Calculated properties

single Bi adatom on clean AlN(10-10) by r2SCAN+rVV10 => shortest distance to an N atom at the most stable adsorption site 2.30 Å, height h at the preferred adsorption site, above the top atom of the clean surface 2.06 Å, QTAIM (Bader) charge at the minimum-energy site -0.09 e, adatom spin moment magnitude (Hirshfeld) at the preferred adsorption site 0.82 Bohr magnetons
P replacing Ru at the coincidence interface of RuAl(110) with O-terminated α-quartz SiO2(0001), one impurity atom per 1.26 nm², near-coincidence match of 10:6 surface cells, in-plane rotation 0°, misfit accommodated by straining SiO2 1.1% and -1% by DFT (PBEsol) (remark: the same calculation in r2SCAN missed its lab check; an idealized interface, with no sites tried inside the SiO2; the partner has distorted; the interface was relaxed in a higher electronic state; the conductor would break within itself first; the fracture surfaces are metastable; the bare oxygen-rich face may have a lower form) => Rice-Wang strengthening energy per solute atom (positive = strengthening, negative = embrittling), solute remaining on the RuAl surface 0.19 eV
gas-phase dissociative ionization e⁻ + SeMe(NEt2) → SeMe⁺ + NEt2 + 2 e⁻ by B2GP-PLYP-D3(BJ)//ωB97X-D3(BJ) (remark: not checked against measurements) => minimum energy thermochemically required for the reaction at 0 K 10.80 eV
the reaction 22/5 Ti5Si3(s) + Si2H6(g) → 19/5 Ti5Si4(s) + 3 TiH2(s) by r2SCAN+rVV10//rev-vdW-DF2 (remark: not checked against measurements) => ΔE_el for the reaction -5.41 eV, free energy of reaction, ΔG_r, at 200 °C and a partial pressure of 1 bar for each gas -4.01 eV, free energy of reaction, ΔG_r, at 300 °C and a partial pressure of 1 bar for each gas -3.74 eV, free energy of reaction, ΔG_r, at 400 °C and a partial pressure of 1 bar for each gas -3.46 eV
AlH(CH3) on Al/Ni-terminated NiAl(110) with preadsorbed acac (2.4 nm⁻²), 1.64 nm² cell, acac: acetylacetonate by rev-vdW-DF2 (remark: this method missed its lab check on clean surfaces) => energy of formation from Al(s) and CH4(g) -0.93 eV
oxygen vacancy with incorporated hydrogen near the interface between amorphous ZrO2 and the amorphous Al2O3 beneath it, a-Al2O3 side of interface 1, d = 5.2 Å by hybrid DFT (HSE06) (remark: one site in one model; shallow levels aren't counted; the passivant doesn't stay bonded at the defect; a nearby site is lower; a lower state of another sort isn't counted; includes a wider rearrangement of the stack; its depth differs with its charge) => thermodynamically stable charge state with E_F at the valence band maximum of amorphous ZrO2 3 e, most stable charge state when E_F lies at the CBM of a-ZrO2 -1 e
bixbyite In2O3 (space group Ia-3), Hf on In's site next to N on O's site, in its lowest form at each charge by DFT (r2SCAN) (remark: the pair may not be bound; not checked against measurements) => relaxation volume (charge state +2, electron reservoir at the VBM) 3.8 Å^3, Ω_rel for q = +2 with E_F at the conduction-band minimum 14.6 Å^3, minimum dE_f/dε over defect orientations for biaxial tensile strain in the (001) plane, q = +2, E_F at the VBM -101 meV/%, maximum dE_f/dε over defect orientations for biaxial tensile strain in the (001) plane, q = +2, E_F at the VBM 40 meV/%, rate of change of the formation energy with uniaxial-stress tensile strain along [110], q = +2, Fermi energy at the valence band edge, lowest value over orientations -44 meV/%, max ∂E_form/∂ε for [110] uniaxial stress, tension positive, maximum taken over orientations, charge state q = +2, ε_F = VBM 37 meV/%
Ba/W-codoped ZrO2 in the antipolar Pbca phase, 3.12 cation% Ba and 3.12 cation% W, zero stress, one Zr30BaWO64 special quasirandom structure (SQS) by DFT (LDA) (remark: not checked against measurements) => pseudocubic short-axis length 5.005 Å, intermediate pseudocubic lattice constant 5.048 Å, maximum pseudocubic lattice parameter 5.224 Å
rearranged form of fluorinated β-Ga2O3(010), with terminal F and bridging F, recoil ejection of GaF from the surface, kick along the outward normal to the group GaF as a whole with ligands that it shared with its neighbours, which has 2 Ga-O, 3 Ga-F and 1 F-Ga bonds to the surface and whose Ga lies 1.57 Å below the highest atom, 1.37 nm² cell at 0 K by r2SCAN molecular dynamics (remark: not checked against measurements; it passes close to another atom; the threshold for a recoil of one of its atoms alone could be quite different) => E_th (Ga ejected as GaF4) 14.3 eV
the reaction Ni(CH2CHCH2)(Cp)* → Ni(CH2CCH2)(Cp)* + H* on Ni-terminated δ-Ni2Si(100) (axes b < a < c) precovered with 5.7 CH3 per nm², 1.05 nm² cell by RPBE//rev-vdW-DF2 (remark: the layer rearranges into a higher form than its reference, and a lower one may exist; any barrier to entering the layer is left out) => apparent activation barrier, referenced to the gas-phase reactant 1.53 eV
cubic zinc sulfide, interstitial H (H_i), charge +1, C3v symmetry, local vibrational mode: the 4th highest of 4 found about its light atoms, mostly of atoms other than the defect's H, in a phonon gap by DFT (r2SCAN) => mode kinetic energy fraction on S at 1.34 Å from the defect's H 0.35, squared amplitude of the normalised mass-weighted eigenvector on a nearby Zn atom (highest value among 3 such atoms) 0.07, fractional contribution of a nearby zinc atom to the kinetic energy of the mode (2nd highest of 3 such contributions) 0.07, mode kinetic energy fraction on the 3rd-largest contributor of 3 nearby Zn atoms 0.06
amorphous Ga-Zn-O with Ga:Zn = 1:5, O atom (neighbours Zn at 1.92 Å (which has 5 O), Zn at 1.94 Å (4 O), Ga at 1.95 Å (4 O), Zn at 2.02 Å (4 O); 3.64 Å from the defect) at interstitial H (charge -1; as H on metal; nearest metals Zn at 1.6 Å, Ga at 1.7 Å, Ga at 3.1 Å, Zn at 3.2 Å and Zn at 3.4 Å) by r2SCAN ΔSCF (remark: not checked against measurements; a learned potential made the glass; usually not the lowest form at this charge; without the cell's charged background, about 0.2 eV higher per unit of positive charge) => O 1s core-level binding energy shift relative to the O average in the defect-free film -0.05 eV
4H-silicon carbide (space group No. 186), defect pair of an As substitutional on Si and a vanadium substitutional on Si, 4H polytype, charge 0, spin 1, on the hexagonal site of Si and the quasi-cubic site of Si, about Cs symmetry, nucleus: Si with 4 C at 1.83 to 1.91 Å, 3.1 Å from the atom with the most spin, mean of 2 alike by r2SCAN on HSE06 geometries => Voronoi spin population of the atom 0.010 electrons
threefold-coordinated Si defect (bonded to three Si) to which O is added, near the interface of HfSiO4 on (001)-oriented Si, at a depth of 0.6 Å in Si, measured from interface 2 between its lower (001) face and HfSiO4 by TASK (remark: one site in one model; one charge is only metastable; a lower structure may be missing; the passivant also bonds to other atoms; the defect moves or rebonds away from this site; includes a wider rearrangement of the stack; the same calculation in HSE06 missed its lab check) => defect level (0/-1) above E_V of silicon -0.82 eV
Y/Nb-codoped HfO2 in the antipolar Pbca phase, 6.25 cation% Y and 6.25 cation% Nb, epitaxial constraint: polar phase (001), biaxial strain +2%, orientation of lowest energy for this phase, 1 SQS, Hf28Y2Nb2O64 by DFT (PBEsol) (remark: not checked against measurements) => energy relative to the polar orthorhombic Pca2_1 film -19.7 meV per formula unit
hexagonal ruthenium (space group No. 194), decohesion at a (0001) layer of arsenic atoms substituting for ruthenium, 3.95 As atoms/nm² (1 per 4 primitive surface cells), charge-neutral supercell, cleaved between atomic layers 2.13 Å apart by DFT (r2SCAN) (remark: this method missed its lab check; r2SCAN probably overstates the clean faces' magnetism) => change in relaxed work of separation per As atom (bulk-to-surface segregation energy, negative if embrittling) -2.03 eV, change in relaxed work of separation ΔW_sep/W_sep,0 relative to the pure crystal -22.4 %
β-Si3N4(0001) with 6.0 NH2 and 6.0 NH per nm², etch step (*N)2SnF2 + HF(g) + H2O(g) → (*N)SnF3···*NH + H2O(g) (HF adding across the Sn-N back bond, with H2O as the proton's relay; once the site has reacted with 1 HF; Sn in place of the reacting Si atom; the site also has a dative bond to *NH2), 1.50 nm² cell by r2SCAN+rVV10 (remark: this method missed its lab check on barriers; a proton is already shared or passed in the adsorbed state) => intrinsic activation barrier (referenced to the adsorbed reactants) 0.62 eV
Si-doped antipolar orthorhombic Pbca Hf0.25Zr0.75O2 with 3.12% of the cation sites occupied by Si, zero stress, one Zr24Hf7SiO64 special quasirandom structure (SQS) by DFT (r2SCAN) (remark: not checked against measurements) => pseudocubic short-axis length 5.025 Å, intermediate pseudocubic lattice constant 5.089 Å, maximum pseudocubic lattice parameter 5.242 Å
one Br atom on free-standing 1H-MoS2 monolayer containing one O_S substitution in the upper S sublayer, where it lands from above by r2SCAN+rVV10 => height above the mid-plane of the sheet 3.63 Å, atoms-in-molecules (Bader) charge of the bromine atom -0.16 e, m_Br within the PAW augmentation sphere 0.50 Bohr magnetons, nearest-neighbor distance from guest Br to sheet O 2.57 Å, largest sheet-atom displacement 0.01 Å, total spin magnetic moment 1 Bohr magnetons
pristine titanium (0001) substrate, N atom (in C4H10NSi; bonded to 2 C and Si) of reacted SiMe2(NMe2)2 (split into C4H10NSi (on Ti), 2 × H (on Ti) and C2H6N (on Ti)), adsorbate coverage of 0.84 per nm² by RPBE ΔSCF on r2SCAN+rVV10 geometries (remark: its lab check passed, but had no case like this; other products may be lower; the hole is probably overscreened in this small cell) => N 1s core-level binding energy relative to E_F (calibrated against one experimental peak) 398.87 eV
amorphous In-Zn-O with In:Zn = 1:5, O atom (bonded to 2 In and 2 Zn; 2.87 Å from the defect) at an O vacancy holding two H (charge 0; as two H on metals; the missing O was bonded to 2 In and 2 Zn; nearest metals Zn at 2.1 Å, Zn at 2.1 Å, In at 2.2 Å, In at 2.8 Å and Zn at 3.2 Å) by HSE06 on r2SCAN geometries (remark: such values missed their lab check; a learned potential made the glass) => ¹⁷O quadrupolar coupling constant C_Q 2.76 MHz
SiCl2* → SiCl* + Cl* on Si-terminated Mo3Si(110) with 4.4 Cl nm⁻² preadsorbed, surface cell area 1.35 nm² by harmonic transition-state theory on optB88-vdW//rev-vdW-DF2 (remark: the same calculation in rev-vdW-DF2 missed its lab check on clean surfaces' barriers; any barrier to entering the layer is left out) => log10(reaction probability per collision from the gas) at 300 °C, site blocking by the layer ignored 0.0
bare rutile TiO2(110), ordered monolayer of the phosphonic acid C6H6F9O3P (R-PO(OH)2 → RPO3H* + H*, R = 1H,1H,2H,2H-perfluorohexyl, H* on a surface anion) by BEEF-vdW on rev-vdW-DF2 geometries (remark: this kind of calculation missed its lab check; sensitive to the slab's thickness; at one density or more, protons moved, so the layer isn't quite the equation's product) => most stable coverage by energy per molecule (among 2.09, 2.61 and 3.49) 2.09 molecules/nm²
amorphous In-Ga-O with In:Ga = 2:1, O atom (bonded to 1 In and 2 Ga; 2.96 Å from the defect) at an O vacancy (charge 0; the missing O was bonded to 1 In and 2 Ga; nearest metals Ga at 1.7 Å, Ga at 2.0 Å, In at 2.4 Å, In at 2.9 Å and Ga at 3.7 Å) by HSE06 on r2SCAN geometries (remark: such values missed their lab check; a learned potential made the glass; it may ionize in a larger cell) => ¹⁷O quadrupolar coupling constant C_Q 5.92 MHz
wurtzite gallium nitride (space group No. 186), Ir substitutional on Ga (IrGa), charge +1, spin 1/2, about Cs symmetry, nucleus: Ga with 4 N at 1.93 to 1.99 Å, 3.19 Å from the atom with the most spin, mean of 2 alike by hybrid DFT (HSE06) => ⁶⁹Ga nuclear quadrupole coupling eQV_zz/h 13.8 MHz, electric field gradient asymmetry parameter 0.38, Voronoi spin population of the atom 0.000 electrons, s-orbital spin population in the atom's PAW sphere -0.001 electrons, local p-channel spin population (PAW-sphere projection) -0.002 electrons, atomic d spin population ρ_d (PAW sphere) 0.001 electrons
ZnTe (space group F-43m), vacancy of Zn, in its lowest form at each charge by hybrid DFT (HSE06) (remark: not checked against measurements) => E_f(strained) − E_f(unstrained) for q = -1 at E_F = E_VBM, hydrostatic ΔV/V_0 = -1.5% -81 meV, E_f(strained) − E_f(unstrained) for q = -1 at E_F = E_VBM, hydrostatic ΔV/V_0 = +1.5% 62 meV, E_f(ε) − E_f(0) for charge state q = -1 with E_F at the VBM, biaxial strain ε = -2% in the (001) plane, most favorable orientation -229 meV, formation enthalpy change of the defect in charge state -1 with uniaxial loading along [110] to -1% strain, preferred orientation, Fermi energy at the valence-band edge -104 meV, formation enthalpy change of the defect in charge state -1 with uniaxial loading along [110] to +1% strain, preferred orientation, Fermi energy at the valence-band edge -21 meV
magnesium substituted for silicon at the (011) twin boundary in MnP-structured NiSi, solute concentration per unit boundary area: 1.51 nm⁻² by DFT (PBEsol) (remark: not checked against measurements; the solute's site lies off the boundary plane) => segregation energy from the same sort of site in bulk NiSi (negative if bound) at the most stable site 0.10 eV
fluorinated α-Al2O3(0001), with 10.2 F per nm², ligand transfer F* + AlH(CH3)2 → H* + AlF(CH3)2, which hands H to a top Al atom (originally bonded to 2 O and 2 F), 1.37 nm² cell by transition-state theory on rev-vdW-DF2//r2SCAN+rVV10 (remark: r2SCAN+rVV10 missed its lab check on barriers; a higher saddle may lie on the way; a lower path may exist; the products lie above the transition state; the saddle may be that of another motion; the starting site has a lower form) => log10 of the rate coefficient in s⁻¹ for crossing the activation barrier from the adsorbed state, 150 °C 9.7, log10 of the rate coefficient in s⁻¹ for crossing the activation barrier from the adsorbed state, 250 °C 10.2, log10 of the rate coefficient in s⁻¹ for crossing the activation barrier from the adsorbed state, 350 °C 10.5
hafnium oxide, oxygen recoil atom, baddeleyite structure, monoclinic, a < b < c, β = 99°, Hf coordination 3, 192 atoms at 0 K, recoil vector about 3° from [-100], angle to nearest bond 59°, passing the Hf atom 3.4 Å ahead at a distance of 1.0 Å, individual MD run with 42.8 eV given to the struck atom by r2SCAN molecular dynamics (remark: the pseudopotentials are a few % off in the closest collision) => ΔE_pot at 27.47 fs (relative to the pristine crystal) 19.17 eV, ΔE_pot at 42.22 fs (relative to the pristine crystal) 20.29 eV, ΔE_pot at 62.42 fs (relative to the pristine crystal) 27.92 eV, ΔE_pot at 94.09 fs (relative to the pristine crystal) 28.56 eV, ΔE_pot at 139.49 fs (relative to the pristine crystal) 24.99 eV, ΔE_pot at 207.73 fs (relative to the pristine crystal) 20.25 eV
thermal atomic layer deposition of HfSi on the silicon-terminated HfSi(210) surface (lattice parameters b < c < a) using HfI4 followed by SiH2Cl2, doses: 10 Pa for 2 s then 100 Pa for 10 s, with 5 s purges by a mean-field microkinetic model on r2SCAN+rVV10//rev-vdW-DF2 (worse than guessing on published processes) (remark: this model missed its lab check; some by-products' volatility is assumed; no growth of HfSi; that may be false, as this functional puts deposition too far uphill) => net number of Hf atoms deposited per unit area per cycle at 400 °C 0.00 atoms/nm², net number of Si atoms deposited per unit area per cycle at 400 °C 0.00 atoms/nm²
polar orthorhombic (Pca21) Hf0.5Zr0.5O2 with Ce on 6.25% of the cation sites, clamped to the polar phase's (001) plane at +3% biaxial strain, in its own lowest orientation, one quasi-random Hf15Zr15Ce2O64 cell by r2SCAN+rVV10 (remark: not checked against measurements) => pseudocubic short-axis length 4.975 Å, intermediate pseudocubic lattice constant 5.219 Å, maximum pseudocubic lattice parameter 5.428 Å
oxygen vacancy with incorporated selenium near the interface between amorphous SiO2 and the amorphous InGaZnO4 beneath it, a-InGaZnO4 side of interface 1, d = 0.8 Å by TASK (remark: one site in one model; the glass itself may hold the carrier; the same calculation in HSE06 missed its lab check) => +2/0 CTL referenced to the VBM of amorphous InGaZnO4 0.91 eV